Computed values

We ran LC-ωPBE on Nb(Si) in wurtz-stannite Cu₂HgSiS₄ (1 in 4) and found that its total magnetic moment per cell is 1 μ_B and its largest local spin magnetic moment μ_spin is 0.659 μ_B.
When Se(Ga) in zincblende gallium mononitride [F4̄3m] (1 in 16) is calculated with r²SCAN, the total magnetic moment per cell is 1 μ_B and the largest local spin magnetic moment μ_spin is 0.426 μ_B.
We ran r²SCAN on V(P)× (site 5 of 6) in indium gallium aluminum phosphide In₃GaAl₂P₆ [Pm] (24-atom cell) (remark: doubtful: the moment doesn't fit the electron count, so bands are partly filled on this k-mesh) and found that its total magnetic moment per cell is 0.782 μ_B and its largest local spin magnetic moment μ_spin is 0.103 μ_B.
We ran PBEsol on Bi substituting for Te (site 1 of 3) in Mg2Cd2SeTe3 [R3m] (1 in 12) (remark: doubtful: the moment doesn't fit the electron count, so bands are partly filled on this k-mesh) and found that its total magnetic moment per cell is 0.555 μ_B and its largest local spin magnetic moment μ_spin is 0.148 μ_B.
When Bi(V) in titanium vanadium oxide TiVO₄ [Pmc2₁] (1 in 4) is calculated with LDA, the total magnetic moment per cell is 2 μ_B and the largest local spin magnetic moment μ_spin is 1.016 μ_B.
When Liᵢ× in CoBiAsO₅ [P1̄] (32-atom cell) is calculated with r²SCAN, the total magnetic moment per cell is 11 μ_B and the largest local spin magnetic moment μ_spin is 2.621 μ_B.
We ran PBEsol on Fe(Ge) in CaIrO3-type magnesium metagermanate (8.33% Fe) and found that its total magnetic moment per cell is 2 μ_B and its largest local spin magnetic moment μ_spin is 1.593 μ_B.
We ran LDA on N(O) (1-fold site) in MoPO₅ [P4/n] (10% N) and found that its total magnetic moment per cell is 1 μ_B and its largest local spin magnetic moment μ_spin is 0.614 μ_B.
When a neutral Co-on-Se antisite in shandite Co3Sn2Se2 [R-3m] (28-atom cell) is calculated with PBEsol (remark: doubtful), the total magnetic moment per cell is 2.867 μ_B.
We ran PBEsol on Ga(Mo) in tetragonal barium molybdate(VI) (25% Ga) and found that its total magnetic moment per cell is 3 μ_B and its largest local spin magnetic moment μ_spin is 0.599 μ_B.
We ran optB86b-vdW on Lu(Ta) in barium lanthanum tantalum oxide Ba₂LaTaO₆ [R3̄] (1 in 4) (remark: doubtful: the moment doesn't fit the electron count, so bands are partly filled on this k-mesh) and found that its total magnetic moment per cell is 1.006 μ_B and its largest local spin magnetic moment μ_spin is 0.145 μ_B.
We ran PBEsol on Zn substituting for Ga in a sheet of HgGaTeI (1 in 9) (remark: doubtful) and found that its total magnetic moment per cell is 0.500 μ_B and its largest local spin magnetic moment μ_spin is 0.056 μ_B.